## a-InGaZnO$_4$, O atom (bonded to 2 Ga and 1 Zn; 3.67 Å from the defect) at interstitial H (charge -1; as a hydroxyl; nearest metals Zn at 2.3 Å, Ga at 2.3 Å, Ga at 2.5 Å, Ga at 2.6 Å and Zn at 2.9 Å)
HSE06 on r2SCAN geometries results
remark: such values missed their lab check; a learned potential made the glass; it may ionize in a larger cell; metals trap two of the electrons, and in HSE06 such forms are almost never as stable as charge +1
¹⁷O quadrupolar coupling constant C_Q: 5.58 MHz